Calculated properties

With LDA on r2SCAN+rVV10 geometries, we obtain for a short-circuited Rh(001)/PbZr0.5Ti0.5O3(001)/Rh(001) capacitor with a tetragonal P4mm film (16 cation planes thick, ending in (Zr,Ti)O2 below and PbO above, ordered alloy, fcc Rh strained to fit the film, single domain) (remark: not checked against measurements; the electrode is strained by up to 6.0%; an interface reacted; such voltages were far off in lab checks, mostly with the wrong sign) a (φn^top − φn^bottom)/e at zero displacement field of 0.11 V.
Calculations on the Si primary knock-on atom (PKA) in silica (α-quartz structure, bonded to 4 O, 180-atom cell at 0 K, kicked about 3° off [11-20], 56° from pointing at a bonded neighbour, on a line that passes 0.3 Å from the Si atom 4.9 Å ahead) with r2SCAN molecular dynamics yield a highest kinetic energy reached by any atom except the primary knock-on atom after a recoil of 11.9 eV of 3.0 eV, a highest kinetic energy reached by any atom except the primary knock-on atom after a recoil of 14.3 eV of 2.7 eV, a highest kinetic energy reached by any atom except the primary knock-on atom after a recoil of 17.2 eV of 2.7 eV, a highest kinetic energy reached by any atom except the primary knock-on atom after a recoil of 20.6 eV of 2.6 eV, a highest kinetic energy reached by any atom except the primary knock-on atom after a recoil of 24.8 eV of 2.9 eV and a highest kinetic energy reached by any atom except the primary knock-on atom after a recoil of 29.7 eV of 3.6 eV.
With LAK on r2SCAN geometries, we obtain for an O atom (bonded to 2 In and 1 Zn; 2.77 Å from the defect) at an O vacancy (charge +2; the missing O was bonded to 3 In and 1 Zn; nearest metals In at 2.3 Å, Zn at 2.4 Å, In at 2.7 Å, In at 2.8 Å and In at 3.0 Å) in non-crystalline In-Zn oxide of metal composition In:Zn = 2:1 (remark: such values missed their lab check; a learned potential made the glass; includes a lasting rearrangement of the glass) a C_Q(¹⁷O) of 3.15 MHz.
With rev-vdW-DF2, we obtain for an ordered monolayer of the thiol C11H22S (R-SH → RS* + H*, R = undec-10-enyl, H* on a surface anion) on bare w-ZnO(10-10) (2.98 molecules per nm², 1 per cell) (remark: this kind of calculation missed its lab check; such changes were mostly too negative) a change in work function after coating, taken as the vacuum-level step with band bending neglected of -1.04 eV.
With HSE, we obtain for Ca_Hf-N_O in monoclinic hafnium oxide (P2_1/c) (in its lowest form at each charge) (remark: the supercell may bias an open shell's anisotropy; not checked against measurements) a slope of defect formation energy vs. (001) biaxial tensile strain, charge state +2, Fermi level at VBM of -201 meV/% and a dE_f/dε (uniaxial stress ∥ [100], tensile ε > 0, q = +2, EF = E_VBM) of -43 meV/%.
Calculations on rutile GeO2 (P42/mnm) with Ta on 6.25% of the Ge sites (2.2×10²¹ cm⁻³) (periodic array of neutral dopants, at the undoped r2SCAN lattice, no spin-orbit coupling) with LAK on r2SCAN geometries (remark: not checked against measurements; the conduction band edge is ill-defined) yield a shift ΔE of the lowest CBM-derived majority-spin level upon doping of 0.085 eV, a fraction of the majority-spin conduction-band-edge spectral weight in the lowest of its split levels of 11 %, a doping-induced conduction band edge shift ΔEc for the second split level from the bottom (majority spin) of 0.289 eV and a majority-spin spectral weight of the second-lowest split conduction-band-edge level of 81 %.
With r2SCAN-D4//ωB97X-D3(BJ), we obtain for gas-phase N2H4 activation by RhH(PF3)3 through oxidative addition to yield RhH(NH2)2(PF3)3 (remark: the same calculation in ωB97M-V missed its lab check on transition metals' reaction enthalpies; a species has a lower, rearranged form; a species is a high-lying quintet, not what would really form) a ΔH_rxn at 298 K of 327.7 kJ/mol.
Calculations on an O atom (bonded to 2 In and 2 Zn; 3.79 Å from the defect) at an O vacancy holding one H (charge -1; as H on metal; the missing O was bonded to 3 In; nearest metals In at 2.1 Å, In at 2.2 Å, In at 2.3 Å, Zn at 3.1 Å and Zn at 3.2 Å) in non-crystalline In-Zn oxide of metal composition In:Zn = 1:1 with LAK on r2SCAN geometries (remark: such values missed their lab check; a learned potential made the glass; it may ionize in a larger cell; metals trap two of the electrons, and in HSE06 such forms are almost never as stable as charge +1) yield a C_Q(¹⁷O) of -1.45 MHz.